1. interstitial O near the interface of amorphous HfO2 on amorphous In3GaZn2O8, 5.1 Å into the amorphous HfO2 from interface 1, bonded to 3 Hf + 1 O at charge +2, bonded to 3 Hf at charge -2: r2SCAN meta-GGA (remark: one site in one model; the glass itself may hold the carrier; includes a wider rearrangement of the stack; the defect moves or rebonds away from this site; the same calculation in HSE06 missed its lab check) transition level above valence band of amorphous In3GaZn2O8 (0/-2) 0.22 eV
2. interstitial-type O defect near the boundary of non-crystalline Al2O3 on non-crystalline In3GaZn2O8, 2.2 Å inside amorphous Al2O3 from interface 1, 1×Al + 1×In + 1×O bonding in charge state +2, 2×Al + 1×In in charge state -2: TASK (remark: one site in one model; not converged with the cell's size; the same calculation in HSE06 missed its lab check) transition level above valence band of amorphous In3GaZn2O8 (0/-1) 1.06 eV